DFT results

Within PBEsol (partly with r2SCAN force constants) + T-matrix and Boltzmann transport, substitutional iridium on the carbon site (Ir_C) in 4H-SiC (4H structure, iridium relaxes away from the quasi-cubic carbon site, net charge -1, 1 × 10^20 defects/cm^3, ignoring scattering by free carriers) (remark: the same calculation in r2SCAN missed its lab check on dopants that give free carriers; from a small supercell, whose images affect the defect strongly) is found to have a mode-averaged phonon scattering rate at 2 THz due solely to defect-induced mass disorder of 5.9 ns⁻¹, a mode-averaged phonon scattering rate at 3 THz due solely to defect-induced mass disorder of 92 ns⁻¹, a mode-averaged phonon scattering rate at 4 THz due solely to defect-induced mass disorder of 810 ns⁻¹, a mode-averaged phonon scattering rate at 6 THz due solely to defect-induced mass disorder of 110 ns⁻¹, a mode-averaged phonon scattering rate at 8 THz due solely to defect-induced mass disorder of 59 ns⁻¹ and a mode-averaged phonon scattering rate at 12 THz due solely to defect-induced mass disorder of 87 ns⁻¹.
Within rev-vdW-DF2 + harmonic transition-state theory, P migration (inward) at tetragonal WSi2(112) (Si termination) (starting at the energetically preferred surface site and ending at the preferred site in the first 2.15 Å below the surface, 1.2 P atoms/nm²) (remark: not checked against measurements; rough, as the saddle is mainly a motion of other atoms; the saddle leads to a state with a displaced host atom) is found to have a log₁₀(k/s⁻¹) at 200 °C of -35.6, a log₁₀(k/s⁻¹) at 300 °C of -27.2 and a log₁₀(k/s⁻¹) at 400 °C of -21.3.
The recoil ejection of AlF from the surface of clean Al(110) surface after addition of 6.7 F/nm² (kick along the outward normal to the group AlF as a whole with ligands that it shared with its neighbours, which has 7 Al-Al and 1 F-Al bonds to the surface and whose Al lies 3.85 Å below the highest atom, 0.90 nm² cell at 0 K) was studied in DFT (r2SCAN), where its mean aluminum-aluminum bond length to the surface before the kick equals 2.81 Å, its initial length of the F–Al bond to the surface equals 1.82 Å, its intra-group Al-F bond length in the unkicked structure equals 1.83 Å, its Σq_Bader of the group before the kick equals -0.48 e, its net Bader charge of the kicked aluminum atom prior to recoil equals 0.44 e and its mean partial charge from Bader analysis on the aluminum attached to it before momentum transfer equals 0.39 e.
The reaction N(surface) + 3/2 Cl2(g) → 3 Cl(surface) + 1/2 N2(g) on originally bare cubic-phase TaN(100) in which 5.2 N per nm² were replaced by 3 Cl apiece (periodic surface cell, 0.77 nm² in area) was studied in RPBE//r2SCAN+rVV10 (remark: not checked against measurements; a rebuilt layer, which a real surface needn't reach; r2SCAN+rVV10's magnetism here may be an artefact; the slab may be too thin; the starting surface has a lower form), where its average reaction energy from zero to this coverage equals -4.31 eV.
A tin–zinc defect pair (Sn_Ga–Zn_Ga) in beta-Ga2O3 (C2/m) (charge 0, on the Ga site with 6 O at 1.94 to 2.07 Å, atom: Zn with 6 O at 1.99 to 2.27 Å, part of the defect) was studied in r2SCAN ΔSCF (remark: such values missed their lab check, which had only other elements), where its ΔE_B(Zn 2p) relative to Zn_Ga (q = -1) equals 0.46 eV, its Zn 2p BE shift due to initial-state effects, relative to the Zn-on-Ga defect at q = -1 equals 0.47 eV and its final-state screening term in ΔE_B(Zn 2p) relative to Zn_Ga(q = -1) equals -0.01 eV.
A Zn atom (bonded to 4 O; 3.68 Å from the defect) at an O vacancy (charge +2; the missing O was bonded to 1 Ga and 3 Zn; nearest metals Ga at 2.1 Å, Zn at 2.3 Å, Zn at 2.4 Å, Zn at 2.5 Å and Zn at 3.2 Å) in amorphous Ga-Zn oxide (Ga:Zn = 1:2) was studied in LAK on r2SCAN geometries (remark: such values missed their lab check; a learned potential made the glass), where its ⁶⁷Zn C_Q equals 20.5 MHz.
Within LC-ωPBE-D3(BJ)/SMD//B3LYP-D4, hydrolytic cleavage of the tin–oxygen bond of the SnO2 model compound Sn(OH)F2-OSn(OH)3 by H2O in an aqueous medium (hydrolysis in pure H₂O, 3 explicit waters in addition to the reactants) (remark: this method missed its lab check; the change with temperature is unreliable; the metal has fewer neighbors than in many solids, so may react far more easily than its film; the metal may hold too few waters; ωB97M-V's barriers on metals are below measured ones; forms with a further bridge, which can be much lower, were left out) is found to have a lg(k/s⁻¹) per bond from Eyring theory in pure H2O at 80 °C of 5.0 and a lg(k/s⁻¹) per bond from Eyring theory in pure H2O at 160 °C of 6.5.
the reaction cyclo[C(CH3)(SiI3)CHCHCHCH]* → cyclo[C(CH3)(SiI2)CHCHCHCH]* + I* on Si-terminated HfSi(210) (axes b < c < a) was studied in optB88-vdW//rev-vdW-DF2 (remark: the same calculation in rev-vdW-DF2 missed its lab check; an adsorbate has partly split; the barrier may be too low, as DFT didn't follow the whole path; it probably has a faster way to split; the top lies below the separated reactants or products), where its activation energy from the adsorbed reactant equals -0.02 eV.
Within r2SCAN ΔSCF on r2SCAN+rVV10 geometries, a surface Al atom (bonded to 3 N, and to F of the adsorbate; 1.8 Å below the adsorbate-free surface's top heavy atom) beside intact adsorbed HF on F/AlN(0001) at θ = 0.75 F per surface Al (surface coverage 1.00 nm⁻²) (remark: its lab check passed, but had no case like this; the slab has an unscreened polarization field; partly dissociated, with a bond stretched by over 18%; the slab's own field lowers the top's lines by roughly 0.55 eV against the substrate's; its calibration, in a metal, may not carry over; a bond of the surface opens) is found to have an Al 2p3/2 BE (vs. E_vac of the adsorbate-free surface, one-point calibration to experiment) of 80.46 eV.
polar orthorhombic (Pca21) ZrO2 with In on 6.25% of the cation sites and compensating vacancies on 1.56% of the O sites (clamped to the polar phase's (001) plane at 0% biaxial strain, in its own lowest orientation, one quasi-random Zr30In2O63 cell) was studied in DFT (LDA) (remark: not checked against measurements), where its total energy difference with respect to the Pca2_1 ferroelectric film equals 0.0 meV per formula unit.
A Zn atom (bonded to 4 O; 3.38 Å from the defect) at two interstitial H from a split H2 (charge 0; as one H on metal and a hydroxyl; the metals nearest to either H are In at 1.7 Å, Zn at 2.4 Å, Zn at 2.4 Å, In at 2.8 Å and Zn at 3.4 Å) in low-density amorphous InGaZnO4 (4.75 g/cm³) was studied in DFT (r2SCAN) (remark: not checked against measurements; a learned potential made the glass; the structure isn't a minimum in HSE06; with the core hole its sign may differ), where its Zn 1s BE shift (initial state only) vs. mean Zn BE of the defect-free film equals -0.22 eV and its initial-state ΔBE(Zn 1s) vs. the same atom without the defect equals 0.14 eV.
An O atom (neighbours Ga at 1.90 Å (which has 5 O), Ga at 2.01 Å (5 O), In at 2.17 Å (6 O), Ga at 2.19 Å (5 O); 2.4 Å from the defect) at an O vacancy (charge +2; the missing O was bonded to 1 In and 2 Ga; nearest metals In at 2.1 Å, Ga at 2.3 Å, Ga at 2.5 Å, Ga at 2.6 Å and Ga at 3.5 Å) in amorphous InGaZnO_x (In/Ga/Zn molar ratio 2/3/1) (broadening of 1 eV, energy axis shifted so the ZnO peak matches experiment) was studied in LAK with a full core hole on r2SCAN geometries (remark: not checked against measurements; a learned potential made the glass), where its σ_peak (O K-edge absorption, 1st of 2 peaks) equals 1.33 Mb and its σ_abs at O K-edge peak 2 of 2 equals 0.84 Mb.